Calculated properties

According to r2SCAN, rhombohedral RhAuGe₂ (space group R3̄m) has an Im ε_inter at ħω = 0.5 eV of 44, an Im ε_inter at ħω = 0.75 eV of 29, an Im ε_inter at ħω = 1 eV of 21, an Im ε_inter at ħω = 1.25 eV of 19, an Im ε_inter at ħω = 1.5 eV of 18 and an Im ε_inter at ħω = 2 eV of 19. According to r2SCAN, tetragonal NiCu₃Al₄ (space group P4/mmm) has an unscreened Drude ħω_p of 6.20 eV, a minimum unscreened ħω_p over polarizations of 5.63 eV, a first (lowest) plasmon energy of 16.69 eV, a quasi-static Q_LSPR (−ε1/ε2) at 633 nm of 0.32, a solar-weighted absorptance of an optically thick sample of 31 % and a daylight transmittance of a 10 nm film of 14 %.